Calculated properties

HSE06 run on N on O's site in amorphous In-Ga oxide (In:Ga = 1:1), at an O site originally bonded to Ga at 1.83 Å, In at 2.09 Å, In at 2.10 Å, Fermi level at the conduction band minimum, against ½N2 and ½O2 (remark: a learned potential made the glass; not checked against measurements, and a related check on crystals missed; one site in one model; includes a lasting rearrangement of the glass) finished: formation energy (charge +1) = 6.55 eV
r²SCAN+rVV10//rev-vdW-DF2 run on Ru(CH2CCH2)/Ru(0001) (remark: the same calculation in rev-vdW-DF2 missed its lab check) finished: formation energy (against Ru(s), CH4(g) and H2(g)) = 3.72 eV